First-principles data

conversion of star-type C4* to CCC* by loss of C* on the (0001) face of Ru, star-C4: three bare carbon atoms around a fourth by harmonic transition-state theory on rev-vdW-DF2 (remark: this method missed its lab check on barriers) -> log10 k_fwd (s⁻¹) at 200 °C 6.3, log10 k_fwd (s⁻¹) at 300 °C 7.6, log10 k_fwd (s⁻¹) at 400 °C 8.5, lg(k_rev/s⁻¹) at 300 °C, site-normalised, unit coverages 1.2
fragmentation of surface-bound Mo(N(CH3)2)2 into the adsorbates Mo(N(CH3)2) and N(CH3)2 on the molybdenum (111) face by harmonic transition-state theory on RPBE//rev-vdW-DF2 -> log10 k_fwd (s⁻¹) at 200 °C 9.4, log10 k_fwd (s⁻¹) at 300 °C 10.2, log10 k_fwd (s⁻¹) at 400 °C 10.7, lg(k_rev/s⁻¹) at 300 °C, site-normalised, unit coverages 11.2